Calculated properties

| Formula | Space group | System | Theory | Remark | Result |
|---|---|---|---|---|---|
| the reaction CH3N* → CH3* + N* on Mo(110) | - | - | rev-vdW-DF2 | this method missed its lab check | activation energy (Ea) relative to the adsorbed reactant state 1.56 eV |
| one Co atom on free-standing monolayer 1H-WSe2 with two neighbouring empty Se columns | - | - | rev-vdW-DF2 on r2SCAN+rVV10 geometries | the same calculation in r2SCAN+rVV10 missed its lab check | maximum binding energy over all sites, relative to the free atom (positive = bound) 4.09 eV; ETS (through-sheet penetration, free atom = 0) -3.57 eV; ΔE_min (ref. adatom on pristine sheet) -2.02 eV; energy at the top of the pass-through path measured from the adatom state on the pristine monolayer -1.50 eV |
| La-for-Al substitution in the Mo(110)/a-Al2O3/Mo(110) stack (excess O: 6.2 nm⁻²) | - | interface 1, 2.4 Å from the electrode's outermost plane, site with 5 O neighbours, 8.9×10¹³ per cm² | LAK | one site in one model | ΔN_Bader of the electrode due to the defect (positive for electrons gained) 0.02; Q_Bader(La) 2.01 e |
| the aqueous cleavage of the Hf-O bond of Hf(OH)3-OTi(OH)3 (a cluster model of doped or mixed HfO2) by H2O2 (keeping its O-O bond) | - | 3 further explicit waters, etchant at 1 mol/L, a path on which the metal first binds the new group | ωB97M-V/C-PCM//B3LYP-D4 | this method missed its lab check; includes the metal's uptake of water; the metal may hold too few waters; forms with a further bridge, which can be much lower, were left out | Gibbs free energy of the product complex relative to the separated reactants at 25 °C -37.3 kJ mol⁻¹ |
| a-SiO2 with CH3 bonded to surface Si at 4.1 groups/nm² | - | O atom (in C3H6O2; bonded to H and C; donating an H bond to O) of reacted EtCOOH (turned into C4H9O2 (with CH3 from the slab, on Si)), at a coverage of 0.69/nm² | HSE06 ΔSCF on r2SCAN+rVV10 geometries | not checked against measurements; one small patch, and a learned potential made the glass; other products may be lower | core-level O 1s binding-energy shift (relative to O bonded to H and C in gaseous EtCOOH) -2.12 eV |
| a-In–Ga–Zn–O with cation ratio In:Ga:Zn = 2:1:1 | - | In atom (bonded to 5 O at 2.05 to 2.20 Å), sample 1, generated by quenching, no defect introduced | DFT-r2SCAN | such values missed their lab check, which had only other elements; a learned potential made the glass | indium-115 quadrupolar coupling C_Q 227 MHz; ηQ 0.31 |
| alpha-Al2O3 | R-3c, No. 167 | carbon–carbon defect pair (C_O–C_Al), defect charge -1, C1 point symmetry | DFT-r2SCAN | - | bond length r(C–C) in the defect center 1.318 angstrom; total magnetic moment (spin contribution) 0 μ_B |
| interstitial-type H defect near the boundary of non-crystalline HfO2 on non-crystalline In3GaZn2O8 | - | amorphous HfO2 layer, 2.9 Å away from interface 2, bonded to 1 oxygen when the charge is +1, and to 2 hafnium and 1 zinc when it is -1 | DFT-HSE06 | one site in one model; its depth differs with its charge | total spin magnetic moment (q = -1) 0.00 μ_B; d(H–Zn), shortest bond of the H atom, q = -1 1.84 angstrom; IAO charge of the H atom, charge state -1 -0.36 e |
| gas-phase protonolysis TS for MoCl5 + (CH3)2NNH2 → Mo(CH3N(CH3)NH)Cl4 + HCl | - | doublet reaction channel | ωB97X-D3(BJ) | - | distance between the Mo and Cl atoms of the bond being broken 2.68 angstrom; Mayer bond order of the scissile molybdenum–chlorine bond 0.57; distance between the H and N atoms of the bond being broken 1.32 angstrom; Mayer bond order of the scissile hydrogen–nitrogen bond 0.32; length of the developing molybdenum–nitrogen bond 2.09 angstrom; forming-bond Mo-N Mayer BO 1.21 |
| reaction Al(acac)(CH3)2* → Al(CH3)2* + acac* on Rh(211) | - | acac: acetylacetonate | r2SCAN+rVV10//rev-vdW-DF2 | this method puts whole depositions too far uphill; the slab's lower magnetic state isn't used | ΔE_rxn (species adsorbed separately) -0.18 eV |
| a-Si3N4 slab terminated by NH2 (4.3 nm⁻²) and NH (4.3 nm⁻²) | - | tricarbonyl(trimethylenemethane)ruthenium adsorbed on a full inhibitor layer of benzenethiol (bound by PhSH + NH2* → C6H5S* + NH3; 3.4 per nm²), slab cell with a surface area of 1.16 nm² | optB88-vdW//r2SCAN+rVV10 | not checked against measurements; one patch of a glass that a learned potential made; the slab has a lower form | energy of molecular adsorption, with negative values meaning bound -0.64 eV |
| HfO2:(Sc,Ta) in the polar Pca2₁ phase, on 12.5% and 12.5% of cation sites respectively | - | unstressed, one Hf24Sc4Ta4O64 special quasi-random structure, single-domain, long axis labelled 1, positive 3 along the polarization relative to the fluorite parent phase | r2SCAN+rVV10 | not checked against measurements | elastic modulus C44 95 GPa; elastic modulus C55 95 GPa; elastic modulus C66 137 GPa |
| the gas-phase dissociative ionization e⁻ + SiCl3(NMe2) → SiCl3 + NMe2⁺ + 2 e⁻ | - | - | CCSD(T)//ωB97X-D3(BJ) | not checked against measurements; a ground state's spin is unsure; the ion is taken intact, though it has a lower isomer | 0 K thermochemical threshold energy 13.20 eV |
| 3C-SiC | F-43m | interstitial B, charge +1, no free-carrier scattering, 1e20 defects/cm³ | r2SCAN + T-matrix and Boltzmann transport | this method missed its lab check on dopants that give free carriers; the defect's scattering is probably a little low; may not be converged in the phonon mesh | lattice thermal conductivity at 300 K with a boundary scattering length of 20 nm 29.1 W/(m K); lattice thermal conductivity at 300 K with a boundary scattering length of 100 nm 66.3 W/(m K); lattice thermal conductivity at 300 K with a boundary scattering length of 1000 nm 138 W/(m K) |
| reaction Al(CH3CH(CH3)O)(CH3)* → Al(CH3CH(CH3)O)* + CH3* on Al-terminated γ-TiAl(110) | - | - | rev-vdW-DF2 | - | transition-state Al–C bond length for the bond being broken 2.50 angstrom; TS imaginary mode frequency with a frozen slab (absolute value) 60 cm^-1; Bader charge on the adsorbate in the transition state (net) -0.79 e; ZPVE correction to the forward barrier height -0.03 eV |
| amorphous In-Ga-Zn oxide (In:Ga:Zn = 1:1:4) | - | O atom (bonded to 1 In and 2 Zn; 3.31 Å from the defect) at interstitial H (charge -1; as a hydroxyl; nearest metals Ga at 2.5 Å, Zn at 2.7 Å, In at 2.8 Å, Ga at 3.4 Å and Zn at 3.6 Å) | LAK on r2SCAN geometries | such values missed their lab check; a learned potential made the glass; metals trap two of the electrons, and in HSE06 such forms are almost never as stable as charge +1; includes a lasting rearrangement of the glass | ¹⁷O QCC (C_Q) 3.70 MHz |
| F on O's site in amorphous Ga2O3 | - | at an O site originally bonded to Ga at 1.82 Å, Ga at 1.84 Å, Ga at 1.89 Å | DFT-HSE06 | a learned potential made the glass; not checked against measurements; one site in one model | incorporation energy of ½F2 into the O vacancy (initial charge 0, final charge +1, Fermi energy at the CBM, negative if exothermic) -3.40 eV; incorporation energy of ½F2 into the O vacancy (initial charge +2, final charge +1, Fermi energy at the CBM, negative if exothermic) -4.69 eV |
| lutetium-doped zinc blende Ga0.75Sc0.25N, 2.08 at.% on the cation sublattice | - | fully relaxed Ga35Sc12LuN48 supercell, one special quasi-random structure | r2SCAN+rVV10 | - | effective coordination number of N 3.9; average bond length lav of N 1.985 angstrom |
| W | Im-3m | Al on W's site at the ⟨100⟩ edge dislocation, Burgers vector ⟨100⟩, line along ⟨011⟩, glide plane (011), one defect per 8.9 Å of line | DFT-PBEsol | - | shortest bond length of Al at the dislocation core 2.55 angstrom; Loewdin partial charge of the aluminum atom at the dislocation core -0.61 e; separation between the most favourable binding site and the centre of the dislocation core 1.7 angstrom; percentage excess in Voronoi volume at its preferred site in the pristine core -5.7 % |
| a shorted capacitor of polar (Pca21) Hf0.5Zr0.5O2 (001) between Mo(110) electrodes | - | 8 cation planes thick, ordered alloy, bcc Mo strained to fit the film, abrupt single-domain model, polarization counted from cubic fluorite, with 1/2 O removed for each outermost cation at its top interface, polarized toward the top interface, at the interface that the polarization points toward | r2SCAN+rVV10 | not checked against measurements; the film reconstructed here | number of contacts per unit area between film O and electrode Mo atoms 6.3 per nm²; closest O(film)···Mo(electrode) contact 2.18 angstrom; mean contact distance d(O_film–Mo_electrode) 2.21 angstrom; number of contacts per unit area between film Zr and electrode Mo atoms 16.4 per nm²; closest Zr(film)···Mo(electrode) contact 2.65 angstrom; mean contact distance d(Zr_film–Mo_electrode) 3.20 angstrom |
| monoclinic (P21/c) HfO2 with Si on 3.12% of the cation sites and uncompensated vacancies on 3.12% of the O sites | - | stress-free, one quasi-random Hf31SiO62 cell | HSE06 on r2SCAN+rVV10 geometries | not checked against measurements | E − E_Pca2_1 -87.3 meV per formula unit |
| Hf0.5Zr0.5O2:(La,Ta) in the polar Pca2₁ phase, on 6.25% and 6.25% of cation sites respectively | - | unstressed, one Hf14Zr14La2Ta2O64 SQS, uniform polarization inversion, SA-type oxygen displacement across the cation planes, Pbcm structure on the path | DFT-PBEsol | not checked against measurements | energy barrier to polarisation reversal, ΔEb 136.2 meV per formula unit; energy difference between the reversed and initial states at fixed dopant positions 0.5 meV per formula unit; switched charge density along c divided by two (Ps) 67.7 μC/cm² |
| Zr–O bond cleavage in Zr(OH)3-OZr(OH)3 (a cluster model of ZrO2) by Cl⁻ in aqueous solution | - | with 3 extra explicit water molecules and 1 M etchant, route where the new group first attaches to the metal | ωB97M-V/SMD//B3LYP-D4 | this method missed its lab check; includes the metal's uptake of water; the metal may hold too few waters; forms with a further bridge, which can be much lower, were left out | electronic energy of the pre-reaction complex with respect to the separated reactants -138.4 kJ mol⁻¹; ΔE_elec of TS1 (Zr-Cl formation) vs. separated reactants -116.1 kJ mol⁻¹; electronic energy ΔE of the intact-bond intermediate with a new non-aqua ligand on the metal, measured from the isolated reactants -145.4 kJ mol⁻¹; electronic energy ΔE of the second TS (rupture of the Zr–O bond) measured from the separated reactants -97.2 kJ mol⁻¹; electronic energy of the product complex relative to the isolated reactants -98.7 kJ mol⁻¹ |
| Ga-Zn-O in the amorphous phase (Ga:Zn at. ratio 1:2) | - | O atom (neighbours Ga at 1.85 Å (which has 4 O), Zn at 1.98 Å (4 O), Zn at 2.05 Å (3 O), Zn at 2.13 Å (3 O); 3.21 Å from the defect) at an O vacancy (charge +1; the missing O was bonded to 1 Ga and 3 Zn; nearest metals Zn at 2.0 Å, Zn at 2.1 Å, Zn at 2.3 Å, Zn at 3.0 Å and Ga at 3.0 Å) | DFT-r2SCAN | a learned potential made the glass; this form is never the stable one in HSE06 | s-orbital spin population in the atom's PAW sphere 0.005 electrons; on-site p spin magnetisation within the PAW radius 0.059 electrons |
| gaseous Rh(EtCp) | - | - | ωB97M-V//ωB97X-D3(BJ) | - | lowest-energy spin multiplicity 3 |
| RP Ca4Sn3O10 | - | relaxed to zero stress, P21/c symmetry | DFT-PBEsol | not checked against measurements; the Ruddlesden-Popper cell can't hold tilts that may lower it | lowest optical phonon frequency at q = 0 (34-atom cell, no non-analytic correction) 75 cm^-1; highest zone-centre optical phonon frequency in the 34-atom cell without LO-TO splitting 685 cm^-1 |
| OH/H-terminated Si(100)-(2×1) (one of each per dimer, all OH on the same side of the dimer row) | - | band of the Si-H stretch of SiH bonded to three Si (one mode per cell) at the reacting site before the step O-H* + HfCl4 → O-HfCl3* + HCl, A_cell = 1.2 nm² | rev-vdW-DF2 | not checked against measurements | absolute IR intensity A per cell (E-field perpendicular to the surface) 18 km/mol |
| AlN(10-10), with one NH2 on each top Al and one H on each top N | - | band of the N-H stretch of hydrogen-bonded NH2 bonded to Al (one mode per cell) at the reacting site after the step N-H* + HfCl4 → N-HfCl3* + HCl, 0.9 nm² cell | r2SCAN+rVV10 | not checked against measurements; noisy force constants; the product may have lower forms | absolute IR intensity A per cell (E-field perpendicular to the surface) 0.7 km/mol |
| V_O + H near the interface of a-Al2O3 on a-InGaZnO4 | - | 5.1 angstroms inside the Al2O3 (amorphous) from interface 2 | DFT-HSE06 | one site in one model; a metastable level; the passivant doesn't stay bonded at the defect; this method missed its lab check | Fermi level above the amorphous InGaZnO4 VBM at which charge states +2 and +1 have equal formation energy 0.94 eV |
| H loss from cyclo[CH2CH2CH2CH2CHCH]* to the surface, giving cyclo[CH2CH2CH2CHCHCH]* + H*, on Ru(10-15) | - | - | r2SCAN+rVV10//rev-vdW-DF2 | not checked against measurements | ΔE_rxn (species adsorbed separately) -0.71 eV |
| CH2CC* + CH* formation from CH2C(C)CH* on the (10-11) plane of ε-TaN with a terminating N layer | - | - | rev-vdW-DF2 | - | transition-state C–C bond length for the bond being broken 2.04 angstrom; TS imaginary mode frequency with a frozen slab (absolute value) 334 cm^-1; Bader charge on the adsorbate in the transition state (net) -1.19 e; ZPVE correction to the forward barrier height -0.09 eV |
| atomic Br adsorbed on Si-terminated C49-TiSi2(021) (axes a < c < b) | - | - | r2SCAN+rVV10//rev-vdW-DF2 | the same calculation in rev-vdW-DF2 missed its lab check on binding energies | harmonic Gibbs free energy of adsorption at 10 Pa and 200 °C -2.39 eV; harmonic Gibbs free energy of adsorption at 10 Pa and 300 °C -2.19 eV; harmonic Gibbs free energy of adsorption at 10 Pa and 400 °C -1.98 eV |